DFT results

compound, symmetry, case, functional, result
4H-zinc(II) sulfide, "P63mc, hexagonal", [0001] axis strained uniaxially by +0.8%, r2SCAN, strain energy per atom 0.398 meV per atom; σ_uniaxial (tensile > 0) 1.006 GPa
trigonal Pt3Ag2Cu, "P-3m1, trigonal", [11-20] axis strained uniaxially by -1%, EAM (force field), strain energy per atom 0.892 meV per atom; σ_uniaxial (tensile > 0) -1.987 GPa
Ba2WO5, Pnma, +3% uniaxial strain along [001], r2SCAN, strain energy per atom 5.140 meV per atom; σ_uniaxial (tensile > 0) 3.484 GPa
monoclinic KSnFI2, "P21/m, monoclinic", +3% biaxial strain parallel to (001), rVV10, strain energy per atom 3.710 meV per atom; average in-plane stress (σ_xx + σ_yy)/2 (tensile > 0) 0.558 GPa
rock-salt cadmium(II) sulfide, -, -1% biaxial strain parallel to (001), PBEsol, strain energy per atom 2.207 meV per atom; average in-plane stress (σ_xx + σ_yy)/2 (tensile > 0) -1.699 GPa
orthorhombic ordered Rb0.5K0.5BrF, "Cmcm, orthorhombic", +1.5% biaxial strain parallel to (100), PBEsol, strain energy per atom 1.796 meV per atom; average in-plane stress (σ_xx + σ_yy)/2 (tensile > 0) 0.740 GPa
tetragonal YBiO2I2, "P4mm, tetragonal", +1% biaxial strain parallel to (001), rVV10, strain energy per atom 1.957 meV per atom; average in-plane stress (σ_xx + σ_yy)/2 (tensile > 0) 1.250 GPa
Pt8NiPd, P4/m, -1.6% biaxial strain in the (001) plane, EAM (force field), strain energy per atom 5.886 meV per atom; average in-plane stress (σ_xx + σ_yy)/2 (tensile > 0) -4.083 GPa
monoclinic CdSbO2F, "P21/m, monoclinic", "+1% biaxial strain parallel to (100), zero out-of-plane strain", SevenNet-l3i5+D3(BJ) (machine-learned potential), strain energy per atom 1.611 meV per atom; average in-plane stress (σ_xx + σ_yy)/2 (tensile > 0) 1.610 GPa
delafossite ScCuO2, "R-3m, rhombohedral", "uniaxial [1-100] strain of -2.4%, laterally clamped", SevenNet-0 (machine-learned potential), strain energy per atom 4.347 meV per atom; σ_uniaxial (tensile > 0) -4.569 GPa
rhombohedral ordered Hg0.2Zn0.8Se0.4Te0.6, "R3m, rhombohedral", "uniaxial [11-20] strain of +2.4%, laterally clamped", PET-OMat-S+D3(BJ) (machine-learned potential), strain energy per atom 3.665 meV per atom; σ_uniaxial (tensile > 0) 1.742 GPa
Si5C3, R3m, -2% uniaxial strain along [0001], Tersoff (force field), strain energy per atom 6.041 meV per atom; σ_uniaxial (tensile > 0) -8.266 GPa
monoclinic TaGaSeCl4, "C2, monoclinic", [100] axis strained uniaxially by -2%, rVV10, strain energy per atom 0.703 meV per atom; σ_uniaxial (tensile > 0) -0.407 GPa
tetragonal In2SnS, "I-42d, tetragonal", "+1.5% biaxial strain parallel to (001), zero out-of-plane strain", HSE06, strain energy per atom 4.627 meV per atom; average in-plane stress (σ_xx + σ_yy)/2 (tensile > 0) 1.449 GPa
powellite (calcium molybdenum oxide), -, "+2% biaxial strain parallel to (001), zero out-of-plane strain", SCAN, strain energy per atom 6.312 meV per atom; average in-plane stress (σ_xx + σ_yy)/2 (tensile > 0) 3.962 GPa
cubic rubidium hexafluorotantalate(V), "Fm-3m, cubic", [001] axis strained uniaxially by +2%, PBEsol, strain energy per atom 0.919 meV per atom; σ_uniaxial (tensile > 0) 0.521 GPa